Simulation summary

## Ta6Zn7 (R-3m), (0001) surface
DFT (r2SCAN) results
γ_surf: 2.25 J/m2

## α-ThSi2-type lanthanum disilicide (No. 141)
DFT (r2SCAN) results
enthalpy of formation: -0.70 eV per atom
experiment: formation enthalpy -183 kJ/mol (298 K)

## B1 H2 N1 O1 (No. 4)
HSE06+D3 results
computed smallest direct gap: 6.70 eV
crystallographic density Dx: 1.72 g/cm³

## Al7 Co1 O48 W8 Y8 (No. 1)
hybrid DFT (HSE06) results
computed Eg^SOC: 4.05 eV

## CuPt-ordered Ga2AsP (No. 160)
hybrid DFT (HSE06) results
computed smallest direct gap: 1.86 eV
experiment: GaP0.5As0.5 (alloy, F-43m): smallest direct gap 2.04 eV (polycrystal, 1e+17 carriers per cm³, 300 K, electroreflectance)

## Cr1 Mg3 Na6 O12 Si2 (No. 1)
r2SCAN+U results
crystallographic density Dx: 2.75 g/cm³
E_compound − E_competing phases: 34 meV atom⁻¹

## Cu2 Mg1 O4 (No. 29)
r2SCAN with the gap of HSE06, with independent particles results
365 nm k value of the film: 1.42
n (film, λ = 365 nm): 3.31

## BiInSe3 (R3m)
strained cells' stresses (r2SCAN+rVV10) results
longitudinal (P-wave) modulus fed into AMSET: 55 GPa

## Pd3 Pt5 Se8 (No. 47)
DFT (r2SCAN) results
Λ at κ_cum/κL = 0.5 (r2SCAN phonon BTE, 300 K): 105.0 nm
τ_4ph⁻¹/τ_tot⁻¹ for heat-carrying modes (r2SCAN-BTE, T = 300 K): 12.1 %
r2SCAN lattice thermal conductivity for 50 nm grains normalized to the bulk value at room temperature: 37 %

## Au5 Bi2 Sb3 Sr10 (No. 139), temperature: 600, bands: hse06, carriers: electrons, doping: 19
r2SCAN's bands fitted to HSE06's (with spin-orbit coupling) results
electronic band gap used (HSE06 hybrid functional, spin-orbit effects included): 0.50 eV

## CuTi3S6 (R-3), element: Cu
r2SCAN, harmonic results
lowest zone-centre optical mode frequency calculated with r2SCAN (negative if imaginary): 78 cm⁻¹
r2SCAN maximum zone-center phonon frequency without the nonanalytic correction: 393 cm⁻¹
lowest r2SCAN vibrational frequency among modes that double the unit cell (negative for an imaginary mode): 51 cm⁻¹
frequency of the most unstable phonon mode from r2SCAN (negative, or 0 if all modes are stable): 0 cm⁻¹
maximum phonon frequency (r2SCAN): 421 cm⁻¹
mean phonon wavenumber at the r²SCAN level: 225 cm⁻¹

## Mo1 Si4 Ti1 (No. 66)
DFT (r2SCAN) results
V/N: 13.6 Å3/atom